r2SCAN, against HSE06's band edges run on AlSi34BC34N2 (P3m1), Sc_Si center finished: acceptor level position above Ev = 0.59 eV, depth of the defect's deepest level from the nearer band edge = 0.59 eV